DFT results

Ti4C3Bi (P63/mmc) by DFT (PBEsol) -> C33 277.7 GPa, C44 75.33 GPa, νH 0.264
Ag1 C1 Ca2 Ni1 (P4/mmm) by HISS -> C33 281.4 GPa, C44 21.44 GPa, νH 0.262
Ga2 Se4 Te1 (I4/m) by r2SCAN meta-GGA -> C33 85.35 GPa, C44 18.23 GPa, νH 0.137, speed of sound (longitudinal, polycrystalline) 3.132 km/s, vt (polycrystal) 2.031 km/s, Debye temperature from elastic constants 221.5 K
Ge1 Mo2 Si3 (P4mm) by DFT (PBEsol) -> C33 471.1 GPa, C44 192.8 GPa, νH 0.170, speed of sound (longitudinal, polycrystalline) 7.929 km/s, vt (polycrystal) 5.002 km/s, Debye temperature from elastic constants 685.0 K
Nb2 Ta1 Zr1 (P4/mmm) by DFT (PBEsol) -> C33 191.7 GPa, C44 29.10 GPa, νH 0.399
Cd1 Mg2 S3 Se1 Zn1 (P4/mmm) by DFT (PBEsol) -> C33 148.5 GPa, C44 42.26 GPa, highest phonon frequency at q = 0 for the cell used in the calculation 279.0 cm^-1, νH 0.265, speed of sound (longitudinal, polycrystalline) 5.581 km/s, vt (polycrystal) 3.157 km/s
Bi1 Rh1 S2 (R-3m) by HSE06 hybrid DFT -> C33 223.9 GPa, C44 8.21 GPa, νH 0.381
Sc5ZrAu4 (P4/mmm) by DFT (PBEsol) -> C33 132.6 GPa, C44 57.69 GPa, νH 0.316, speed of sound (longitudinal, polycrystalline) 4.136 km/s, vt (polycrystal) 2.143 km/s, Debye temperature from elastic constants 264.8 K